zinc-blende SiGe (space group F-43m), B on Si's site next to a vacancy of Si, an ordered alloy, charge -1, spin 1, about Cs symmetry, nucleus: Ge with 3 Si at 2.42 to 2.43 Å, 3.54 Å from the atom with the most spin, mean of 2 alike / r2SCAN on HSE06 geometries (remark: the isotropic part lacks core polarization) / isotropic ⁷³Ge hyperfine coupling a -95.0 MHz / axial ⁷³Ge hyperfine coupling b (A∥ = a + 2b) -6.87 MHz
diamond-cubic Ge (space group Fd-3m), vacancy of Ge next to a vacancy of Ge, at the measured lattice, charge -2, spin 1, about C2h symmetry, nucleus: Ge with 4 Ge at 2.45 to 2.49 Å, 4.41 Å from the atom with the most spin, mean of 2 alike / r2SCAN on HSE06 geometries (remark: the ground state is unsure; probably depends on the cell's size; the isotropic part lacks core polarization) / isotropic ⁷³Ge hyperfine coupling a -5.52 MHz / axial ⁷³Ge hyperfine coupling b (A∥ = a + 2b) -0.13 MHz